Computed values

At the r2SCAN meta-GGA level, Ge1 O8 Si1 W2 [I-4] (remark: doubtful: the result may have an error that comes from the set-up or the analysis) shows an avg. 1NN shell distance (W site) of 2.052 angstrom.